DFT results

According to HSE06+D3(BJ), 2H-NbSe2 (P6_3/mmc) has a lowest optical-branch frequency at the BZ center (negative for an imaginary mode) of 23.34 cm^-1. At the PET-OMat-S (machine-learned potential) level, BaCuGa2 (R-3m) shows a lowest optical-branch frequency at the BZ center (negative for an imaginary mode) of 66.01 cm^-1. At the DFT-r2SCAN level, Ir3Ni2 (C2/m) shows a lowest optical-branch frequency at the BZ center (negative for an imaginary mode) of 131.9 cm^-1. At the optB88-vdW level, InSn (P4/mmm) (at a pressure of 3 GPa) shows a lowest optical-branch frequency at the BZ center (negative for an imaginary mode) of 21.07 cm^-1. According to PET-OMat-S (machine-learned potential), La3AuN3 (P4/mmm) has a lowest optical-branch frequency at the BZ center (negative for an imaginary mode) of 81.61 cm^-1. At the DFT-r2SCAN level, Hf4PbSiAs6 (I-42m) shows a lowest optical-branch frequency at the BZ center (negative for an imaginary mode) of 57.93 cm^-1. According to PET-OMat-S (machine-learned potential), HfTa2N (P4/nmm) (at a pressure of 4 GPa) has a lowest optical-branch frequency at the BZ center (negative for an imaginary mode) of 74.67 cm^-1. At the DFT-PBEsol level, K2Li4LaAcAs4 (C2/m) ((001) in-plane biaxial strain of +0.5%) shows a lowest optical-branch frequency at the BZ center (negative for an imaginary mode) of 66.43 cm^-1.